amorphous InGaZnO4 of low density (5.24 g/cm³), Ga atom (bonded to 4 O; 3.40 Å from the defect) at interstitial H (charge +1; as a hydroxyl; nearest metals In at 2.4 Å, In at 2.6 Å, Ga at 2.9 Å, Ga at 3.0 Å and Zn at 3.2 Å)
functional: r2SCAN
remark: not checked against measurements; a learned potential made the glass; without the cell's charged background, about 0.2 eV higher per unit of positive charge; with the core hole its sign may differ
initial-state Ga 1s binding-energy shift (relative to its element's mean in the defect-free film): 0.41 eV
initial-state Ga 1s binding-energy shift (relative to the same atom without the defect): -0.03 eV